Simulation summary

Within r²SCAN on r²SCAN+rVV10 geometries, a C atom (in C5HF6O2; bonded to O and 2 C; one of 2 alike) of reacted hexafluoroacetylacetone (enol) (split into C5HF6O2 (on In and Zn) and H (on O)) on pristine am-InGaZnO$_{4}$ surface (coverage 0.86 per nm²) (remark: one small patch, and a learned potential made the glass; other products may be lower) is found to have a C Bader charge (ground state) of 0.90 e and an initial-state ΔBE(C 1s) range across like atoms (max − min) of 0.05 eV.
A C atom (in C8H21HfN2; bonded to 3 H and C; one of 4 alike) of the adsorbed product of the step O-Hf(NEt2)3* → O-HfH(NEt2)2* + EtN=CHMe (earlier: Hf(NEt2)4 binds at O-H and loses NEt2 as HNEt2) on α-cristobalite SiO2(101) with 4.9 single silanols per nm² (coverage 0.61 per nm²) was studied in r²SCAN on r²SCAN+rVV10 geometries (remark: the product may have lower forms), where its C Bader charge (ground state) equals -0.01 e, its final-state partial charge on C from Bader analysis, including the charge of the core hole equals -1.09 e, its Bader electrons gained by the adsorbate upon core-hole creation (overestimates the charge transfer) equals 0.09 and its initial-state ΔBE(C 1s) range across like atoms (max − min) equals 0.46 eV.
A C atom (bonded to H, 2 C and Mg; one of 4 alike) of intact adsorbed MgCp2 on bare (111)-oriented iridium surface (coverage 0.98 per nm²) was studied in r²SCAN on r²SCAN+rVV10 geometries (remark: partly dissociated, with a bond stretched by over 18%; a charge-transfer final state, so the main line may lie higher), where its final-state partial charge on C from Bader analysis, including the charge of the core hole equals -1.29 e and its Bader electrons gained by the adsorbate upon core-hole creation (overestimates the charge transfer) equals 0.70.
A C atom (bonded to 3 H and C; one of 4 alike) of gaseous tetrakis(ethylmethylamido)tin (Sn(NEtMe)4) (isolated molecule) was studied in r²SCAN on r²SCAN+rVV10 geometries, where its C Bader charge (ground state) equals 0.05 e, its final-state partial charge on C from Bader analysis, including the charge of the core hole equals -1.11 e and its initial-state ΔBE(C 1s) range across like atoms (max − min) equals 0.31 eV.
Within DFT (r2SCAN), C_N at the (11$\bar{2}$0) prismatic stacking fault in aluminum nitride (No. 186) (with a shift of 1/2[1-101], charge -1) is found to have a Bader charge of C at the site nearest the fault plane of -3.07 e, a nearest-neighbour distance of C at the site closest to the fault plane of 1.859 Å, a net atomic charge of C from Bader analysis, far from the fault of -3.09 e and a shortest interatomic distance to C at a site far from the fault of 1.887 Å.
A C atom (bonded to H, 2 C and Mg; one of 10 alike) of gaseous bis(cyclopentadienyl)magnesium (MgCp2) (isolated molecule) was studied in r²SCAN on r²SCAN+rVV10 geometries, where its C Bader charge (ground state) equals -0.22 e and its final-state partial charge on C from Bader analysis, including the charge of the core hole equals -1.30 e.
Within r²SCAN on r²SCAN+rVV10 geometries, a C atom (in C9H17HfN2; bonded to H, 2 C and Hf; one of 5 alike) of reacted HfCp(NMe2)3 (split into C9H17HfN2 (on Mo and O) and C2H6N (on Mo)) on Mo(110), with half a layer of O in threefold hollows (2×1) (coverage 0.89 per nm²) (remark: other products may be lower) is found to have a C Bader charge (ground state) of -0.13 e, a final-state partial charge on C from Bader analysis, including the charge of the core hole of -1.29 e, a Bader electrons gained by the adsorbate upon core-hole creation (overestimates the charge transfer) of 0.57 and an initial-state ΔBE(C 1s) range across like atoms (max − min) of 0.13 eV.
A C atom (in C4H10AlO; bonded to 3 H and C; one of 2 alike) of reacted AlMe2(OiPr) (split into C4H10AlO (on Rh) and CH3 (on Rh)) on bare Rh(111) (coverage 1.01 per nm²) was studied in r²SCAN on r²SCAN+rVV10 geometries (remark: other products may be lower), where its C Bader charge (ground state) equals 0.01 e, its final-state partial charge on C from Bader analysis, including the charge of the core hole equals -1.12 e and its Bader electrons gained by the adsorbate upon core-hole creation (overestimates the charge transfer) equals 0.43.
Within r²SCAN on r²SCAN+rVV10 geometries, a C atom (bonded to 2 O and C) of intact adsorbed acetic acid on amorphous Al2O3 with 7.2 OH per nm² (coverage 0.90 per nm²) (remark: one small patch, and a learned potential made the glass; the surface is metastable, as it has a lower form) is found to have a C Bader charge (ground state) of 1.62 e.
Within r²SCAN on r²SCAN+rVV10 geometries, a C atom (bonded to H and 2 C; one of 2 alike) of intact adsorbed aniline on bare (0001)-oriented ruthenium surface (coverage 0.99 per nm²) is found to have a C Bader charge (ground state) of -0.17 e, a final-state partial charge on C from Bader analysis, including the charge of the core hole of -1.21 e and a Bader electrons gained by the adsorbate upon core-hole creation (overestimates the charge transfer) of 0.86.
A C atom (in C4H10Ga; bonded to 2 H, C and Ga; one of 2 alike) of reacted GaEt3 (split into C4H10Ga (on Co) and C2H5 (on Co)) on bare Co(0001) (coverage 1.19 per nm²) was studied in r²SCAN on r²SCAN+rVV10 geometries (remark: other products may be lower), where its C Bader charge (ground state) equals -0.30 e, its final-state partial charge on C from Bader analysis, including the charge of the core hole equals -1.15 e and its Bader electrons gained by the adsorbate upon core-hole creation (overestimates the charge transfer) equals 0.65.
Within r²SCAN on r²SCAN+rVV10 geometries, a C atom (in C8H8O2Ru; bonded to 2 H and 2 C; one of 2 alike) of the adsorbed product of the step Ru(chd)(CO)3 → Ru(chd)(CO)2* + CO (chd = 1,3-cyclohexadiene) on monoclinic HfO$_{2}$($\bar{1}$11) hydroxylated to 2.3 bridged and 2.3 terminal OH groups/nm² (coverage 0.76 per nm²) (remark: the product may have lower forms) is found to have a C Bader charge (ground state) of 0.06 e, a final-state partial charge on C from Bader analysis, including the charge of the core hole of -1.05 e, a Bader electrons gained by the adsorbate upon core-hole creation (overestimates the charge transfer) of 0.11 and an initial-state ΔBE(C 1s) range across like atoms (max − min) of 0.13 eV.